crystal & symmetry & case & functional & remark & result \\
\hline
ordered BiSbSe1.5Te1.5 & - & S_Se defect (3-fold site) in a sheet, 1 of 6 replaced & PBEsol & doubtful & electron affinity 5.0 eV \\
GaInYLa & - & film with its surfaces parallel to the (110) planes, slab thickness of about 8 Å & PBEsol & - & work function 3.5 eV \\
HgCuSeBr & Pmma & Ag_Hg defect (site 2 of 2), 1 of 8 replaced & r2SCAN & - & calculated widest gap near the Fermi level 0.673 eV; calculated gap between filled and empty levels 0.000 eV \\
Cs3SbTe3 & R3m & - & r2SCAN & - & volume 49 Å³/atom \\
Au3Zr2Mg & - & film with its surfaces parallel to the (101) planes, t_film ≈ 12 Å, surface ∥ parent {301}_tet, Ag replacing the outermost Au & HISS & - & work function 3.7 eV \\
RhSn4 & I41/acd & (001) surface, 17.4 Å film & vdW-DF3-opt2 & doubtful: it includes the strain energy of another functional's geometry & surface energy 0.7 J/m2 \\
SrCa5Te6 & C2/m & Bi substituting for Te (site 1 of 2), 1 in 18 & PBEsol & - & substitution energy 2.6 eV \\
Zn3SSeTe & Imm2 & - & r2SCAN & - & formation energy -0.8 eV/atom \\
Nb2Cu3O8 (0 1 0) & P-1 & film thickness 9.6 Å & PBEsol & not the ground state; doubtful & surface energy 2.1 J/m2 \\
Nb6CS7 & Pm & long dopant–dopant distance & MACE-MPA-0 (machine-learned potential) & - & interaction energy of the pair (negative for attraction) -0.315 eV \\
Rb2TeO2F4 & I4/m & Sr substituting for Rb, 1 in 8 & r2SCAN+D3(BJ)-ATM & - & substitution energy -1.2 eV \\
gamma-MoC & P-6m2 & - & HSE06 & - & density of states within about 0.4 eV of the Fermi level 0.167 states/eV per atom \\
Cu5Pd4 & Immm & - & r2SCAN & - & lattice constant a 2.733 Å; lattice constant b 8.101 Å; lattice constant c 10.65 Å \\
IrFeTiHf & F-43m & - & PBEsol & - & lattice constant a 6.224 Å; density 13.07 g/cm³; mean distance to the nearest neighbour 2.695 Å; shortest distance between two atoms 2.695 Å \\
ordered ZnGeTe0.25Se0.75 & P3m1 & - & r2SCAN & - & density of states within about 0.4 eV of the Fermi level 0.340 states/eV per atom \\
GeSiN2O & Pc & S substituting for N (site 1 of 4), 1 in 16 & PET-OMat-S (machine-learned potential) & - & substitution energy 2.4 eV \\
Sr3AsP & P3m1 & - & PBEsol & - & hole mass (harmonic mean over directions) 0.313 m_e; energy of mixing from Sr3P2 and Sr3As2 in the P-3m1 structure 3.178 meV/atom \\
half-Heusler NiTiGe & F-43m & - & MACE-MPA-0 (machine-learned potential) & without LO-TO splitting & highest zone-center phonon 230 cm-1 \\
Mn8Nb3Si & P3m1 & neutral V_Nb defect (next to 12 Mn, 3 Nb and 1 Si), periodic cell with 36 atoms & r2SCAN & doubtful & mean outward shift of the defect site's first shell of neighbours 0.004 Å; largest shift of a host atom 0.031 Å \\
Mo6WTa5 (0 0 1) & Immm & film thickness 20.3 Å & HISS & doubtful: it includes the strain energy of another functional's geometry & surface energy 3.2 J/m2 \\
TaLa2N3O (1 0 0) & Immm & film thickness 9.9 Å & PBEsol & - & ionization potential 3.1 eV \\
CrTi2HfC4 & C2/m & - & SevenNet-l3i5 (machine-learned potential) & - & formation energy -0.6 eV/atom \\
MoZr3Si2 & Pmc21 & Mn_Mo defect, 1 of 4 replaced & LDA & - & density of states within about 0.4 eV of the Fermi level 0.754 states/eV per atom; spin polarisation near the Fermi level -0.75 %; net spin moment of the cell 1.313 μB; largest spin moment on one atom 2.231 μB \\
Sn4CuCo & - & film with its surfaces parallel to the (11-20) planes, approximately 9 Å thick, {110} in cubic notation & HSE06 & - & calculated band gap 0.0 eV \\
Sn4Pd2Sb (0001) & R-3m & film thickness 9.5 Å & HSE06 & doubtful: it includes the strain energy of another functional's geometry & surface energy 0.6 J/m2 \\
VNiO4 & C2/m & - & HSE06 & - & largest spin moment on one atom 0.926 μB \\
Bi2PrO4I & P4/mmm & neutral V_I defect, 32-atom supercell, elemental reference states & PET-OMat-S (machine-learned potential) & - & formation energy 1.7 eV \\
Ag7Pt2 & P-62m & - & PET-OMAD-S (machine-learned potential) & - & bulk modulus 138 GPa \\
V2Ta4C3 & P3m1 & neutral Vac_Ta defect (site 2 of 4), 36-atom supercell, elemental reference states & MS-B86bl & doubtful: it includes the strain energy of another functional's geometry & formation energy 4.9 eV \\
CuMgS2 (11-20) & P3m1 & film thickness 7.6 Å & r2SCAN & - & density of states within about 0.2 eV of the Fermi level 0.508 states/eV per atom \\
Ir7Ru9 & P3m1 & Au_Ru defect (site 8 of 9), 3.7% Au doping & PBEsol & - & density of states within about 0.4 eV of the Fermi level 0.933 states/eV per atom \\
TmNaS2O8 (0 1 0) & P21/m & film thickness 10.3 Å & HSE06 & - & electron affinity 4.0 eV \\